Calculations on cubic ordered Zr0.5Ti0.5Al2 (space group F-43m, No. 216) with r2SCAN yield a D_calc of 4.08 g/cm^3, an E_compound − E_competing phases of 52 meV per atom, an E_coh per atom of 4.61 eV atom⁻¹ and a D(E_F) of 0.20 per eV per atom.
Calculations on FeO(OH) (space group Pca21) with r²SCAN+U yield a formation energy from the elements of -1.5 eV atom⁻¹. Measurements on FeO(OH) (goethite, Pnma) find a formation enthalpy of -1.4511 eV/atom (298 K).